Formula, Symmetry, Method, Result
C12H9ClN4OS, #2, r2SCAN+rVV10, mean Bader basin volume V_Bader of C 9.2 Å3; mean Bader basin volume V_Bader of H 5.3 Å3; mean Bader basin volume V_Bader of O 16.8 Å3; mean Bader basin volume V_Bader of N 14.1 Å3; mean Bader basin volume V_Bader of S 30.2 Å3; mean Bader basin volume V_Bader of Cl 30.4 Å3
AuPtLaSr, #38, r2SCAN, mean Bader basin volume V_Bader of Sr 19.1 Å3; mean Bader basin volume V_Bader of La 23.7 Å3; mean Bader basin volume V_Bader of Pt 32.6 Å3; mean Bader basin volume V_Bader of Au 32.6 Å3
Sn2Sc8Te, #12, r2SCAN, mean Bader basin volume V_Bader of Sc 17.4 Å3; mean Bader basin volume V_Bader of Sn 40.1 Å3; mean Bader basin volume V_Bader of Te 35.8 Å3
BaSiO3, #15, r2SCAN, mean Bader basin volume V_Bader of Ba 25.0 Å3; mean Bader basin volume V_Bader of Si 2.9 Å3; mean Bader basin volume V_Bader of O 18.4 Å3
Ga3Ba12O4, #204, r2SCAN+rVV10, mean Bader basin volume V_Bader of Ba 34.5 Å3; mean Bader basin volume V_Bader of Ga 51.1 Å3; mean Bader basin volume V_Bader of O 16.7 Å3
Pa3K4Si4O17, #12, r2SCAN, mean Bader basin volume V_Bader of K 22.5 Å3; mean Bader basin volume V_Bader of Pa 16.5 Å3; mean Bader basin volume V_Bader of Si 2.8 Å3; mean Bader basin volume V_Bader of O 18.5 Å3
TeO3, #62, r2SCAN, mean Bader basin volume V_Bader of Te 8.2 Å3; mean Bader basin volume V_Bader of O 13.0 Å3
Ba3Ge2N2, #11, r2SCAN+rVV10, mean Bader basin volume V_Bader of Ba 28.1 Å3; mean Bader basin volume V_Bader of Ge 29.9 Å3; mean Bader basin volume V_Bader of N 17.4 Å3
ZnCuSrSi2, #119, r2SCAN, mean Bader basin volume V_Bader of Sr 17.3 Å3; mean Bader basin volume V_Bader of Cu 15.7 Å3; mean Bader basin volume V_Bader of Zn 15.3 Å3; mean Bader basin volume V_Bader of Si 20.8 Å3
Cr2MnSe6, #12, r2SCAN+rVV10, mean Bader basin volume V_Bader of Mn 10.2 Å3; mean Bader basin volume V_Bader of Cr 10.2 Å3; mean Bader basin volume V_Bader of Se 25.6 Å3
Ag2AlCr2S6, C2/m, r2SCAN, mean Bader basin volume V_Bader of Ag 27.0 Å3; mean Bader basin volume V_Bader of Al 4.4 Å3; mean Bader basin volume V_Bader of Cr 9.3 Å3; mean Bader basin volume V_Bader of S 24.5 Å3
Bi3SrO4I3, #107, r2SCAN+rVV10, mean Bader basin volume V_Bader of Sr 17.1 Å3; mean Bader basin volume V_Bader of Bi 20.5 Å3; mean Bader basin volume V_Bader of O 13.6 Å3; mean Bader basin volume V_Bader of I 41.5 Å3